Calculated properties

Formula  Space group  Theory  Formation energy [eV per atom]
TiTc2Al  Fm-3m  r²SCAN  -0.41
CaLuFeO4  P4/nmm  r2SCAN+U  -2.85